| Formula | System | Theory | Remark | Quadrupole coupling C_Q of ¹⁷O [MHz] | Field-gradient asymmetry η |
|---|---|---|---|---|---|
| amorphous InGaZnO<sub>4</sub> | O atom (bonded to 2 In and 2 Zn; 3.93 Å from the defect) at an O vacancy (charge +2; the missing O was bonded to 2 Ga and 1 Zn; nearest metals Zn at 1.6 Å, Ga at 2.3 Å, Ga at 2.3 Å, Ga at 2.6 Å and Ga at 3.2 Å) | r²SCAN | such values missed their lab check; a learned potential made the glass | 3.30 | 0.19 |